DFT-r2SCAN gives a (010)-oriented surface of Mg3HfTi2N6 in C2/m, No. 12 (slab thickness = 9.2 Å) an E_vac − E_CBM of 3.19 eV.
PBEsol+DMFT predicts that a neutral nickel-on-ruthenium antisite (NiRu) in RuNi6Cu in P4/mmm, No. 123 (32-atom supercell) has a maximum long-time d-shell magnetic moment in the paramagnetic phase of 0.375 μB and a largest instantaneous d-shell moment m_inst of 1.569 μB.
DFT-HSE06 gives a rhodium dopant on a tantalum site (RhTa) in orthorhombic LaTaO4 (doped with 25% rhodium) a theoretical widest band gap in the vicinity of the Fermi level of 2.020 eV, a theoretical gap between the highest occupied and lowest unoccupied levels of 2.020 eV, a net spin magnetic moment per cell of 2 μB and a largest atomic spin magnetic moment of 0.961 μB.
DFT-r2SCAN gives an iron dopant on an iridium site (Fe_Ir) in L10 VIr (1/16 substitution) a unit cell dimension a of 2.736 Å, a lattice constant c of 3.613 Å, a mean dopant–neighbour distance over the 12 closest atoms of 2.615 Å and an atomic volume change ΔΩ/Ω_0 of -0.834 %.
DFT-r2SCAN predicts that a phosphorus dopant on an oxygen site (PO) in columbite-type SnO2 (1/16 substitution) has a substitutional energy of 6.33 eV.
SevenNet-l3i5 (machine-learned potential) predicts that the neutral magnesium vacancy (VMg) in Sr3Mg2In9 in C2/m, No. 12 (28-atom host supercell, chemical potentials taken from the elemental phases) has a defect formation energy of 0.34 eV.
DFT-PBEsol predicts that a (100)-oriented surface of TiSiC2 in P-4m2, No. 115 (slab thickness = 7.9 Å) has an E_vac − E_CBM of 3.89 eV.
DFT-r2SCAN gives a niobium dopant on a tin site (NbSn) in ZrSnS3Se in Imm2, No. 44 (1/4 substitution) a unit cell dimension a of 7.441 Å, a lattice parameter b of 7.510 Å, a lattice constant c of 10.53 Å, a mean dopant–neighbour distance over the 6 closest atoms of 2.497 Å and an atomic volume change ΔΩ/Ω_0 of -0.901 %.